When 1/2[1-10](111) slip in AlAs in F-43m, no. 216 (shuffle-set slip, 10×10²⁰ conduction electrons per cubic centimeter) is calculated with r2SCAN, the slip vector magnitude is 4.016 angstrom.